Calculated properties

- amorphous SiO2 after drying, with 1.4 free OH/nm² and exposed, strained Si centers, Si atom (in C6H15O3Si; bonded to 3 O, and to O of the surface) of reacted Si(OEt)4 (split into C6H15O3Si (on O) and C2H5O (on Si)), θ = 0.69 nm⁻²: r2SCAN ΔSCF on r2SCAN+rVV10 geometries (remark: not checked against measurements; one small patch, and a learned potential made the glass; the surface is metastable, as it has a lower form; other products may be lower) core-level Si 2p3/2 binding-energy shift (relative to Si bonded to 4 O in gaseous Si(OEt)4) 0.74 eV, initial-state part of the Si 2p3/2 shift (relative to Si bonded to 4 O in gaseous Si(OEt)4) 1.40 eV, final-state (screening) part of the Si 2p3/2 shift (relative to Si bonded to 4 O in gaseous Si(OEt)4) -0.66 eV